Computed values

Q: What does DFT (PBEsol) give for LiTiCo4Si2 (lithium titanium cobalt silicide) (No. 123)?
A: The volume is 11 Å³ per atom.

Q: What does HSE06 hybrid DFT give for a bismuth-on-antimony substitution in RbSrSb (rubidium strontium antimonide) (No. 129) (substituted fraction x = 1/8)?
A: The calculated widest gap near the Fermi level is 1.720 eV and the calculated gap between filled and empty levels is 1.720 eV.

Task: estimate the DFT (PBEsol) result for a neutral Ti-on-As antisite in Ti4As3 (I-43d) (28-atom cell).
Answer: density of states within about 0.4 eV of the Fermi level 0.805 states/eV per atom

Task: estimate the SevenNet-0 (machine-learned potential) result for a neutral Au vacancy (site 2 of 2) in MnPd12Au3 (P4/mmm) (32-atom cell, from the pure elements).
Answer: defect formation energy 1.2 eV